Computed values

At the r²SCAN level, LiZr3Ir4 [#139] shows an imaginary part of the interband dielectric function at 3 eV of 15 and an imaginary part of the interband dielectric function at 5 eV of 15.
At the r2SCAN+rVV10 level, TiSnTe6 [C2/m] shows an electron DOS mass m_de of 0.65 m0, an effective density of states at the conduction band edge at 300 K of 1.3e+19 cm⁻³, a splitting between the lowest and second-lowest conduction bands of 0.15 eV, a m_h* of 0.43 m0, a DOS effective mass m*_DOS (holes) of 1.3 m0 and a valence band effective density of states N_v at 300 K of 3.9e+19 cm⁻³.
At the r2SCAN+rVV10 level, KCd4SbP2 [R-3m] shows a m_e* in the ab plane of 0.090 m0 and a c-axis electron effective mass of 0.29 m0.
According to r²SCAN, LiAgSnCl6 [#163] has an average volume per atom of 23.5 Å3/atom.
At the r2SCAN+rVV10 level, BaCa2ZnSe4 [#63] shows a G-modulus of 25.9 GPa, a tensile modulus of 65.9 GPa, a ν of 0.27, a mass density of 4.61 g/cc, an incompressibility K of 48.2 GPa and a universal elastic anisotropy (A_U) of 0.65.
At the r²SCAN level, CaPbCdO2Cl2 [#8] shows a first-neighbor distance r(Cd–O) of 2.09 Å, a first-neighbor distance r(Pb–O) of 2.25 Å, a first-neighbor distance r(Ca–O) of 2.28 Å, a first-neighbor distance r(Cd–Cl) of 2.71 Å and a first-neighbor distance r(Ca–Cl) of 2.98 Å.
According to r²SCAN, Mn4Co3Ni [#123] has an unscreened intraband plasma energy of 4.08 eV, a lowest bare plasma energy over all polarisations of 4.02 eV, a lowest plasmon frequency of 15.44 eV, an opaque-surface solar absorptance α_sol of 44 %, a luminous transmittance of a 10 nm thick film of 24 % and a hyperbolic bandwidth of 0.00 eV.
At the r2SCAN+U+rVV10 level, MoBr3Cl [C2/m] shows a net spin moment of 0.40 Bohr magnetons per atom.
According to r²SCAN, Pt6Cu5In [P2/m] has a density of states at the Fermi level with spin-orbit coupling of 0.46 per eV per atom.
According to HSE, scandium tantalate [#15] has a computed E_gap of 5.44 eV.
At the r²SCAN level, Ti3Nb3Al2 [Pmmm] shows an average Bader charge of Ti of 0.88 e, an average Bader charge of Nb of -0.38 e and an average Bader charge of Al of -0.74 e.
At the r²SCAN level, SrCaMg2Si2 [#164] shows a ρ × λ (worst axis) of 108 ×10⁻¹⁶ Ω m².